First-principles data

- tellurantimony (antimony tritelluride), Re substitutional on Sb: r2SCAN+rVV10 Bader charge of the Re atom in charge state +1 0.50 e, Bader charge of the Re atom in charge state 0 0.40 e, Bader charge of the Re atom in charge state -1 0.30 e